[DFT-HSE06] Ba2GaNbO6 (space group Fm-3m): calculated smallest direct gap = 4.827 eV
[DFT-r2SCAN] MgLu2GeO6 (space group R3), biaxially strained by -2.4% in the (0001) plane: ε⊥ (normal to the (0001) plane) = 2.164 %
[r²SCAN+D3(BJ)] YScS3 (space group C2/m): cell volume per atom = 23.2 Å³ per atom
[r²SCAN+rVV10] La3YAs4 (space group Cmmm), same cell size and shape as La3YSb4: calculated electronic band gap = 0.28 eV
[DFT-HSE06] Pt2Co5NiGe4 (space group Fmm2) (remark: doubtful: the cell isn't fully relaxed): N(E) within ~0.4 eV of EF = 0.292 states/eV per atom, near-EF spin polarization = -2.06 %, maximum spin magnetic moment on a single atom = 1.948 μB
[PET-MAD-S 1.6 (machine-learned potential)] Rb2NaRhI6 (space group P-3m1): K0 = 9 GPa
[DFT-HSE06] PdPtAgGa (space group I4/mmm) (remark: without LO-TO splitting): highest Γ-point phonon frequency = 225 1/cm
[HISS] Mg2AlNbO6 (space group R3): cell volume per atom = 9.9 Å³ per atom
[PBE0] K2TiCl2I4 (space group C2/m), same cell size and shape as K2HfCl2I4: calculated smallest direct gap = 2.615 eV
[DFT-PBEsol] Mg2GaSi (space group Amm2), -2.25% [100] uniaxial strain: N(E) within ~0.2 eV of EF = 0.231 states/eV per atom, ⟨vF⟩ = 8.213 10⁵ m/s, strain energy per atom = 3.677 meV/atom, uniaxial normal stress (compression negative) = -2.815 GPa
[DFT-r2SCAN] InBiO4 (space group C2/c): softest optical mode frequency at q = 0 (negative if unstable) = 92.22 1/cm
[PBEsol on HSE06 bands with spin–orbit coupling] 1T-HfS2, applied [1-100]–[11-20] shear of +2.4%: electron mobility (directional average, 300 K) = 32.65 cm2/V·s, hole mobility μh at 300 K (averaged over directions) = 22.01 cm2/V·s